gallium(III) nitride, Mn_Ga-Be_i associate, charge +1, spin 5/2, about Cs symmetry, nucleus: Ga with 4 N at 1.90 to 1.96 Å, 3.0 Å from the atom with the most spin, mean of 2 alike
functional: r2SCAN on HSE06 geometries
remark: the isotropic part lacks core polarization; in a test radical the isotropic part was over 25% off the all-electron value
⁶⁹Ga isotropic hyperfine coupling: 8.92 MHz
b(⁶⁹Ga) (axial hf term, A∥ = a + 2b): 0.77 MHz

beta-gallia [C2/m, monoclinic], vanadium substituting for Ga, charge +1, spin 1/2, on the Ga site with 6 O at a mean 2.00 Å, about Cs symmetry, nucleus: Ga with 6 O at 1.92 to 2.15 Å, 3.15 Å from the atom with the most spin, mean of 2 alike
functional: HSE06
remark: the isotropic part lacks core polarization
⁶⁹Ga isotropic hyperfine coupling: 5.38 MHz
b(⁶⁹Ga) (axial hf term, A∥ = a + 2b): 0.59 MHz